Calculated properties

Ge at the (10-11)[1-210] symmetric tilt grain boundary in hcp Ru, substituting for Ru 2.3 Å from the boundary plane, one solute atom per 0.66 nm² by r2SCAN (remark: this method missed its lab check) -> segregation energy from a substitutional site in bulk Ru (negative if bound) -0.19 eV
Zn at the coincidence interface of Ru(0001) with Al-terminated α-Al2O3(0001), substituting for Ru 1.0 Å from the interface plane, one solute atom per 0.76 nm², matched at 3:1 surface cells, rotated by 30°, Al2O3 strained by -1.6% and -1.6% by r2SCAN (remark: not checked against measurements; an idealized interface, with no sites tried inside the Al2O3; the cell's two interfaces act on each other across the thin layer) -> segregation energy from a substitutional site in bulk Ru (negative if bound) -0.84 eV
Ni at the Ru(0001)/TiN(111) coincidence interface with Ti-terminated TiN, interfacial solute density of one atom per 1.01 nm², 16:13 surface cells in coincidence at 13.9°, TiN side strained by 0.3% and 0.3% by PBEsol (remark: not checked against measurements; an idealized interface, with no sites tried inside the TiN) -> segregation energy from a substitutional site in bulk Ru (negative if bound) (most stable site) -0.59 eV
Zn at the coincidence interface of Ru(0001) with bcc Ta(110), one solute atom per 0.76 nm², matched at 6:5 surface cells, rotated by 19.5°, Ta strained by 0.2% and -1.8% by r2SCAN (remark: not checked against measurements; an idealized interface, with no sites tried inside the Ta) -> segregation energy from a substitutional site in bulk Ru (negative if bound) (most stable site) -0.41 eV
Co at the coincidence interface of Ru(0001) with Ti(0001), most stable interstitial site, one solute atom per 1.01 nm², matched at 16:13 surface cells, rotated by 13.9°, Ti strained by 2.2% and 2.2% by r2SCAN (remark: not checked against measurements; an idealized interface, with no sites tried inside the Ti) -> segregation energy from a substitutional site in bulk Ru (negative if bound) -0.30 eV
Co at the coincidence-site interface formed by Ru(0001) and 3C-SiC(111) with Si termination, on the most loosely packed Ru site, 0.76 nm²/solute, 4:3 matched surface cells, rotated 30°, SiC strained by 1.4%/1.4% by r2SCAN (remark: not checked against measurements; an idealized interface, with no sites tried inside the SiC) -> segregation energy from a substitutional site in bulk Ru (negative if bound) -0.26 eV
Ru(0001)/β-Si3N4(0001) CSL heterointerface containing Mg, most compressed Ru site, solute density 1/1.58 nm⁻², coincidence cell 25:3, twist 30°, ε(Si3N4) = 2.6%, 2.6% by r2SCAN (remark: not checked against measurements; an idealized interface, with no sites tried inside the Si3N4) -> segregation energy from a substitutional site in bulk Ru (negative if bound) -0.59 eV
Mo at the coincidence-site interface formed by Ru(0001) and low (α) quartz SiO2(0001) with O termination, interfacial solute density of one atom per 0.82 nm², 13:4 surface cells in coincidence at 13.9°, SiO2 side strained by -0.9% and -0.9% by RPBE (remark: not checked against measurements; an idealized interface, with no sites tried inside the SiO2) -> segregation energy from a substitutional site in bulk Ru (negative if bound) (most stable site) -1.01 eV